Simulation summary

At the r2SCAN+rVV10 level, the etch step (*N)2(*NH)SiH + HF(g) + NH3(g) → (*N)(*NH)SiHF + *NH + NH3(g) (HF breaking the Si-N back bond (to *N), with NH3 as the proton's relay) on β-phase Si3N4(0001) with 6.0 Si-H and 6.0 NH per square nanometre (in-plane cell area of 1.50 nm²) shows a vacuum-aligned HOMO level of the starting slab of -5.15 eV, a slab conduction band minimum (CBM) including surface states, relative to vacuum, before reaction of -0.63 eV, a vacuum-referenced energy of the slab's highest occupied state after reaction and desorption of any volatile product of -5.21 eV and a vacuum-referenced energy of the slab's lowest unoccupied state after reaction and desorption of any volatile product of -0.65 eV. According to r2SCAN+rVV10, the reaction O-H* + SiMe2Cl2 → O-SiMe2Cl* + HCl (first ligand exchange) on α-cristobalite SiO2(101) surface with 4.9 single silanol groups/nm² (simulation cell of area 1.63 nm²) has an E_HOMO − E_vac of the slab after the reaction step with any gaseous product removed of -7.64 eV, an E_LUMO − E_vac of the slab after reaction, with any gaseous byproduct removed of -1.24 eV and a μ_after − μ_before for the surface in this step (per cell, outward component, without any gaseous product) of 0.34 e Å. According to r2SCAN+rVV10, the etch step (*Ge)SiH2Cl + HF(g) + H2O(g) → *GeH + H2O(g) + SiH2ClF(g) (HF breaking the last Si-Ge back bond, with H2O as the proton's relay) on Ge(111), with one H on each top Ge atom (1.25 nm² cell) (remark: its k-points omit Γ, so the gap may be too wide) has a vacuum-aligned HOMO level of the starting slab of -4.82 eV, a slab conduction band minimum (CBM) including surface states, relative to vacuum, before reaction of -3.33 eV, a vacuum-referenced energy of the slab's highest occupied state after reaction and desorption of any volatile product of -4.69 eV and a vacuum-referenced energy of the slab's lowest unoccupied state after reaction and desorption of any volatile product of -3.20 eV. According to r2SCAN+rVV10, the reaction O-H* + ZnMe2 → O-ZnMe* + CH4 (first ligand exchange) on hydroxylated monoclinic HfO2(-111), with 2.3 terminal OH and 2.3 bridging OH per nm² (simulation cell of area 1.31 nm²) (remark: the reference surface relaxed to a lower form) has a vacuum-referenced highest occupied level of the unreacted slab of -6.83 eV, a lowest unoccupied orbital energy of the unreacted slab on the vacuum scale of -2.02 eV and a Δμz per cell at the TS relative to the surface before reaction (z along the outward normal) of 0.13 e Å. According to r2SCAN+rVV10, the etch step PF3(g) → F (on 1 Al) + PF2 (on 1 Al and 1 O), with the surface's Al-O parted (PF3 breaking its P-F bond) on clean (0001) face of α-phase Al2O3 (in-plane cell area of 1.37 nm²) has a vacuum-aligned HOMO level of the starting slab of -6.70 eV, a slab conduction band minimum (CBM) including surface states, relative to vacuum, before reaction of -1.34 eV and a transition-state shift in the cell's outward dipole moment, referenced to the surface before the step of -0.01 e Å. According to r2SCAN+rVV10, the reaction GeH3SiH3(g) + H* → GeH3* + SiH4(g) (exchange with a surface group; the molecule's Ge atom gives one of its own H atoms to the leaving group, and takes the surface's) at a surface Si atom on hydrogen-terminated Si(110) surface (simulation cell of area 1.25 nm²) (remark: its k-points omit Γ, so the gap may be too wide) has a vacuum-referenced highest occupied level of the unreacted slab of -5.30 eV, a lowest unoccupied orbital energy of the unreacted slab on the vacuum scale of -3.23 eV, an E_HOMO − E_vac of the slab after the reaction step with any gaseous product removed of -5.33 eV and an E_LUMO − E_vac of the slab after reaction, with any gaseous byproduct removed of -3.27 eV. According to r2SCAN+rVV10, the reaction C3H7* → H* + C3H6(g) (β-hydride elimination; the group's β H atom goes to a surface Ge atom that is two bonds from its site) at the two atoms of one dimer (Ge-C3H7 and Ge-H) on Si(001)-2×1 surface terminated by a top layer of Ge, otherwise free of adsorbates (simulation cell of area 2.36 nm²) (remark: its k-points omit Γ, so the gap may be too wide) has a vacuum-referenced highest occupied level of the unreacted slab of -5.21 eV and a lowest unoccupied orbital energy of the unreacted slab on the vacuum scale of -4.31 eV. According to r2SCAN+rVV10, the reaction Si2H6(g) → SiH3* + SiH3* (dissociative adsorption; SiH3 goes to the N atom and SiH3 to the Al atom) at two bonded surface atoms (bare Al and bare N) on clean AlN(11-20) (1.07 nm² cell) (remark: its k-points omit Γ, so the gap may be too wide) has a vacuum-referenced highest occupied level of the unreacted slab of -6.06 eV and a lowest unoccupied orbital energy of the unreacted slab on the vacuum scale of -2.03 eV. At the r2SCAN+rVV10 level, the etch step ClF3(g) → ClF2 (near the surface, with no covalent bond to it) + F (on 1 Se), where the ClF2 is held as an anion (ClF3 breaking its Cl-F bond) on monolayer MoSe2 (in-plane cell area of 1.51 nm²) (remark: its k-points omit Γ, so the gap may be too wide) shows a vacuum-aligned HOMO level of the starting slab of -5.63 eV and a slab conduction band minimum (CBM) including surface states, relative to vacuum, before reaction of -3.97 eV. At the r2SCAN+rVV10 level, the reaction O-H* + InMe3 → O-InMe2* + CH4 (first ligand exchange) on hydroxylated monoclinic ZrO2(001), with 7.5 bridging OH per nm² (simulation cell of area 1.07 nm²) shows a vacuum-referenced highest occupied level of the unreacted slab of -7.10 eV, a lowest unoccupied orbital energy of the unreacted slab on the vacuum scale of -2.71 eV and a Δμz per cell at the TS relative to the surface before reaction (z along the outward normal) of 0.16 e Å. At the r2SCAN+rVV10 level, the fivefold site on the (01-12) surface of CrF3 (cell area 1.27 nm²) shows a slab VBM vs. vacuum of -7.92 eV and a LUMO energy of the slab with respect to the vacuum level of -6.41 eV. According to r2SCAN+rVV10, the etch step *Ge + *OH + HCl(g) → *Ge-Cl + H2O(g) (HCl turning OH into H2O; once the site has reacted with 1 HCl) on clean rutile GeO2(110) surface (in-plane cell area of 1.07 nm²) (remark: sensitive to the slab's thickness) has a vacuum-aligned HOMO level of the starting slab of -8.17 eV, a slab conduction band minimum (CBM) including surface states, relative to vacuum, before reaction of -5.86 eV and a transition-state shift in the cell's outward dipole moment, referenced to the surface before the step of 0.07 e Å. At the r2SCAN+rVV10 level, a neutral Be atom on Al's site in clean AlN(11-20) surface (simulation cell of area 1.07 nm²) (remark: includes a rearrangement of the surface; its k-points omit Γ, so the gap may be too wide) shows an energy of the highest occupied slab level, Be in the top atomic layer, vacuum-referenced of -5.70 eV, a vacuum-aligned LUMO of the slab with beryllium in the top atomic layer of -5.12 eV, a HOMO energy of the slab with Be in the second atomic layer vs. vacuum of -5.85 eV and a lowest unoccupied level of the slab with beryllium in the second atomic layer, relative to vacuum of -5.12 eV. According to r2SCAN+rVV10, the etch step SF4(g) → F (on 2 In) + SF3 (on 1 O) (SF4 breaking its S-F bond) on In2O3(111) (bixbyite, Ia-3, clean surface) (in-plane cell area of 1.78 nm²) has a vacuum-aligned HOMO level of the starting slab of -6.52 eV, a slab conduction band minimum (CBM) including surface states, relative to vacuum, before reaction of -5.13 eV and a shift in the cell's outward dipole moment in the adsorbed-product state, referenced to the surface before the step of -0.38 e Å. At the r2SCAN+rVV10 level, the reaction Si2H6(g) → SiH3* + SiH3* (dissociative adsorption; SiH3 goes to the In atom and SiH3 to the P atom) at two bonded surface atoms (bare In and bare P) on clean InP(110) surface (simulation cell of area 1.47 nm²) (remark: its k-points omit Γ, so the gap may be too wide) shows a vacuum-referenced highest occupied level of the unreacted slab of -5.61 eV, a lowest unoccupied orbital energy of the unreacted slab on the vacuum scale of -3.66 eV, an E_HOMO − E_vac of the slab after the reaction step with any gaseous product removed of -5.60 eV and an E_LUMO − E_vac of the slab after reaction, with any gaseous byproduct removed of -3.58 eV. According to r2SCAN+rVV10, the etch step (*Si)2CH2 + H(g) → (*Si)CH3 + *Si• (H• breaking the C-Si back bond, from the C side; once the site has reacted with 1 H2) on 4H-SiC(000-1), with one H on each top C atom (0.98 nm² cell) (remark: on the hexagonally stacked one of this polytype's two terraces) has a vacuum-aligned HOMO level of the starting slab of -4.17 eV, a slab conduction band minimum (CBM) including surface states, relative to vacuum, before reaction of -1.27 eV and a transition-state shift in the cell's outward dipole moment, referenced to the surface before the step of -0.18 e Å. According to r2SCAN+rVV10, the reaction In(CH3)3(g) → In(CH3)2* + CH3* (dissociative adsorption) at the two atoms of one dimer (bare As and bare As) on clean c(4×4)β surface of AlAs(001) (block-centre dimer, cell 1.28 nm²) (remark: its k-points omit Γ, so the gap may be too wide) has a vacuum-referenced highest occupied level of the unreacted slab of -5.33 eV and a lowest unoccupied orbital energy of the unreacted slab on the vacuum scale of -4.15 eV.